Computed values

Formula & Symmetry & Theory & Volume [Å³/atom] \\
\hline
GeSiO$_{4}$ & Pmn2$_{1}$, orthorhombic & SevenNet-l3i5+D3(BJ) (machine-learned potential) & 8.7 \\
HfTiZr3N5 & Imm2 & DFT-PBEsol & 11.3 \\
Nb$_{2}$Cr$_{2}$CN & P2$_{1}$/m, monoclinic & PET-OMat-S (machine-learned potential) & 11.6 \\
InGa3Sb4 & P-43m & revTPSS & 30.4 \\
CsK$_{2}$ScV$_{2}$O$_{8}$ & P-3m1, trigonal & CHGNet 0.3.0 (machine-learned potential) & 17.0 \\
β-PtAl & - & SevenNet-l3i5 (machine-learned potential) & 14.8 \\
TiSiN$_{2}$O & Cc, monoclinic & SevenNet-l3i5 (machine-learned potential) & 14.4 \\
LiB2C4 & Amm2 & DFT-PBEsol & 9.2 \\
In$_{4}$P$_{3}$Sb & P-43m, cubic & GFN1-xTB (tight binding) & 28.2 \\
Al3InSbAs3 & R3m & MACE-MPA-0 (machine-learned potential) & 26.2 \\
InAlP$_{2}$ & P3m1, trigonal & GFN1-xTB (tight binding) & 23.8 \\
Ga$_{2}$TeS$_{2}$ & P1, triclinic & PET-OMAD-S (machine-learned potential) & 25.3 \\